First-principles data

Fe3NiAs4 (iron nickel arsenide) [Pm] was studied in DFT (r2SCAN), where its density equals 7.77 g/cm^3, its formation energy ΔE_cp relative to the most competing phases equals 32 meV per atom, its cohesion energy equals 3.90 eV atom⁻¹ and its Fermi-level density of states equals 0.23 per eV per atom.